Computed values

With RPBE//r2SCAN+rVV10, we obtain for the reaction La(SCH3)2* + F* → La vacancy + LaF(SCH3)2(g) at a top La atom (originally bonded to 9 F) on LaF3 (0001) (1.33 nm² cell) (remark: not checked against measurements) an etch product desorption energy of 3.01 eV. With RPBE//r2SCAN+rVV10, we obtain for the reaction Hf(NMe2)2* + 2 F* → HfF2(NMe2)2(g) at the added Hf atom (originally bonded to 6 F) on HfF4(100) with a single HfF4 unit added (1.52 nm² cell) (remark: not checked against measurements) an etch product desorption energy of -0.34 eV. Calculations on the reaction Al(CH3COO)3* → Al(CH3COO)3(g) at the added Al atom (originally bonded to 5 F) on α-AlF3(01-12) with a single AlF3 ad-unit (1.92 nm² cell) with ωB97M-V//r2SCAN+rVV10 (remark: not checked against measurements; a state is an ion pair, not a neutral adsorbed molecule; a state may be metastable) yield an etch product desorption energy of 4.25 eV. With ωB97M-V//r2SCAN+rVV10, we obtain for the reaction Sn(OCH3)4* → Sn vacancy + Sn(OCH3)4(g) at a top Sn atom (originally bonded to 6 F) on SnF4 (001) (1.65 nm² cell) (remark: not checked against measurements; a state may be metastable) an etch product desorption energy of 4.60 eV. Calculations on the reaction Zr(OH)4* → Zr vacancy + Zr(OH)4(g) at a top Zr atom (originally bonded to 6 F; already out on the surface, 6.4 Å from its lattice site) on surface-fluorinated monoclinic ZrO2(-111) (F coverage: 18.0 atoms/nm²) (in a rebuilt form of the surface, 1.33 nm² cell) with ωB97M-V//r2SCAN+rVV10 (remark: not checked against measurements; a state may be metastable; the surface has many rebuilt forms, and lower ones may exist; the surface is metastable, as it has a lower form) yield an etch product desorption energy of 4.01 eV. Calculations on the reaction Ga(OCH3)* + 2 F* → GaF2(OCH3)(g) at the added Ga atom (originally bonded to 6 F) on GaF3(01-12) with one added GaF3 unit (2.01 nm² cell) with HSE06-D3(BJ)//r2SCAN+rVV10 (remark: not checked against measurements; a state may be metastable) yield an etch product desorption energy of 3.11 eV. With r2SCAN+rVV10, we obtain for the reaction Zr(NMe2)4* → Zr vacancy + Zr(NMe2)4(g) at a top Zr atom (originally bonded to 6 F) on amorphous ZrF4 (1.39 nm² cell) (remark: not checked against measurements; a state may be metastable; one site of one small amorphous model) an etch product desorption energy of 2.40 eV. Calculations on the reaction Pd(hfac)2* → Pd vacancy + Pd(hfac)2(g) at a top Pd atom (originally bonded to 4 Cl) on α-PdCl2(110) (1.55 nm² cell) with r2SCAN+rVV10 (remark: not checked against measurements; a state may be metastable) yield an etch product desorption energy of 1.85 eV. With ωB97M-V//r2SCAN+rVV10, we obtain for the reaction Zn(tfac)2* → Zn vacancy + Zn(tfac)2(g) (tfac = trifluoroacetylacetonate) at a top Zn atom (originally bonded to 5 F) on ZnF2 (110) (1.65 nm² cell) (remark: not checked against measurements; a state may be metastable) an etch product desorption energy of 2.95 eV. With ωB97M-V//r2SCAN+rVV10, we obtain for the reaction Al(DME)* + 3 F* → Al vacancy + AlF3(DME)(g) (DME = 1,2-dimethoxyethane) at a top Al atom (originally bonded to 3 F and 3 O) on fluorine-passivated α-Al2O3(0001) with 10.2 fluorine atoms per nm² (in a rebuilt form of the surface, 1.37 nm² cell) (remark: not checked against measurements; a state may be metastable; the surface has many rebuilt forms, and lower ones may exist) an etch product desorption energy of 5.49 eV.